First-principles data

With DFT (PBEsol), we obtain for polar orthorhombic (Pca21) ZrO2 with Ge on 6.25% of the cation sites and Sn on 6.25% of the cation sites (stress-free, one quasi-random Zr28Ge2Sn2O64 cell, uniform polarization reversal with oxygen crossing the cation planes, through Pbcm) (remark: the same calculation in r2SCAN+rVV10 missed its lab check; real films switch at far lower fields) an intrinsic coercive field from max. dE/dP along the path, forward switching of 15.8 MV/cm and an intrinsic E$_{c}$ from the steepest slope of the path (backward) of 16.5 MV/cm.